{"formula": "monoclinic BiSbSeTe₂", "sg": "C2/m", "case": "C2/m ordering, 67% unlike pairs", "xc": "PBE+D3(BJ)", "energy relative to the C2/m order with 56% unlike pairs [meV/atom]": 0.830}